PBEsol gives the PbCl2-type CaF₂ (010) surface (5.5 Å thin film) (remark: doubtful: it includes the strain energy of another functional's geometry) a surface energy of 0.7 J/m². In experiments on CaF2 (Fm-3m), the surface energy is 0.45 J/m² (298 K).
PET-OMat-S (machine-learned potential) predicts that the orthorhombic CHfN₂Ti₂ (010) surface (Imm2) (8.7 Å thin film) has a surface energy of 1.2 J/m².
PBEsol gives the orthorhombic NbW (010) surface (Cmmm) (20.5 Å thin film) (remark: doubtful: it includes the strain energy of another functional's geometry) a surface energy of 3.0 J/m².
PBE gives the rhombohedral C₂CrTi (112̄0) surface (R3̄m) (5.9 Å thin film) (remark: doubtful: it includes the strain energy of another functional's geometry) a surface energy of 2.8 J/m².
r²SCAN predicts that the (001) surface of C54 TiSi2 (Fddd) (10.7 Å film) (remark: doubtful: it includes the strain energy of another functional's geometry) has a surface energy of 2.0 J/m².
vdW-DF-cx predicts that the L12 Fe₃Pt (111) surface (6.5 Å thin film) (remark: doubtful: it includes the strain energy of another functional's geometry) has a surface energy of 2.7 J/m².
MACE-MPA-0 (machine-learned potential) gives the cubic Sr (001) surface (Fm3̄m) (15.0 Å thin film) a surface energy of 0.3 J/m².
PBEsol gives the orthorhombic MoW (001) surface (Imma) (8.9 Å thin film) a surface energy of 3.4 J/m².
PBE predicts that the trigonal AlGaSb₂ (112̄0) surface (P3m1) (8.7 Å thin film) (remark: doubtful: it includes the strain energy of another functional's geometry) has a surface energy of 0.4 J/m².
PBEsol gives the trigonal BeS₃SeZn₃ (112̄0) surface (P3m1) (3.7 Å thin film) a surface energy of 0.3 J/m².
MACE-MPA-0 (machine-learned potential) predicts that the cubic Ag₂GeLi (110) surface (Fm3̄m) (4.5 Å thin film) has a surface energy of 0.6 J/m².
r²SCAN predicts that the orthorhombic HfSiTi (001) surface (Cmcm) (10.7 Å thin film) (remark: doubtful: it includes the strain energy of another functional's geometry) has a surface energy of 1.5 J/m².
MACE-MPA-0 (machine-learned potential) gives the (110) surface of CuCoAl2 (P4/mmm) (8.0 Å film) a surface energy of 1.5 J/m².
r2SCAN+D3(BJ) gives the trigonal AlAs₃Ga₂ (112̄0) surface (P3m1) (10.0 Å thin film) (remark: doubtful: it includes the strain energy of another functional's geometry) a surface energy of 0.9 J/m².
PBEsol gives the trigonal PbSSe₂Sn₂ (101̄0) surface (P3̄m1) (14.5 Å thin film) a surface energy of 0.4 J/m².
MACE-MPA-0+D3(BJ) (machine-learned potential) predicts that the (11-20) surface of GaAlN2 (P3m1) (7.8 Å film) has a surface energy of 2.3 J/m².
LDA gives the tetragonal SSeSn (110) surface (I4₁md) (10.6 Å thin film) a surface energy of 0.4 J/m².
AM05 gives the (100) surface of ScGaN2 (Pmn21) (10.0 Å film) (remark: doubtful: it includes the strain energy of another functional's geometry) a surface energy of 1.4 J/m².
PBE gives the tetragonal BiIn (001) surface (P4/nmm) (19.6 Å thin film) (remark: doubtful: it includes the strain energy of another functional's geometry) a surface energy of 0.2 J/m².
PET-OMAD-S (machine-learned potential) gives the (010) surface of HfWO4 (Pmn21) (9.8 Å film) a surface energy of 1.2 J/m².
PBE predicts that the hexagonal Si₂W (0001) surface (11.1 Å thin film) has a surface energy of 1.9 J/m².
PBE predicts that the rhombohedral AsBiLuY (112̄0) surface (R3m) (6.3 Å thin film) has a surface energy of 1.1 J/m².
PET-MAD-S 1.6 (machine-learned potential) gives the rhombohedral C₂NbSc (112̄0) surface (R3̄m) (6.4 Å thin film) a surface energy of 2.9 J/m².
LDA predicts that the rock-salt SY (001) surface (Fm3̄m) (21.8 Å thin film) (remark: doubtful: it includes the strain energy of another functional's geometry) has a surface energy of 0.8 J/m².
r²SCAN gives the rhombohedral AlIn₄P₃Sb₂ (112̄0) surface (R3m) (6.4 Å thin film) (remark: doubtful: it includes the strain energy of another functional's geometry) a surface energy of 0.6 J/m².
LDA predicts that the orthorhombic LiN₃Si₂ (110) surface (Cmc2₁) (13.7 Å thin film) has a surface energy of 2.0 J/m².
r²SCAN predicts that the rhombohedral MgSe₂Zn (101̄0) surface (R3̄m) (7.7 Å thin film) has a surface energy of 0.7 J/m².
PBEsol predicts that the (010) surface of MgZn2Se3 (Imm2) (18.3 Å film) has a surface energy of 0.4 J/m².
LAK predicts that the rock-salt PbTe (001) surface (9.7 Å thin film) (remark: doubtful: it includes the strain energy of another functional's geometry) has a surface energy of 0.2 J/m².
LDA gives the tetragonal H₄K₂Pt (100) surface (I4/mmm) (11.4 Å thin film) (remark: doubtful: it includes the strain energy of another functional's geometry) a surface energy of 0.3 J/m².
SevenNet-l3i5+D3(BJ) (machine-learned potential) predicts that the orthorhombic AsCd (001) surface (Pbca) (12.2 Å thin film) has a surface energy of 0.6 J/m².
r²SCAN gives the tetragonal NbS₂ (001) surface (I4₁/amd) (11.9 Å thin film) (remark: doubtful: it includes the strain energy of another functional's geometry) a surface energy of 0.5 J/m².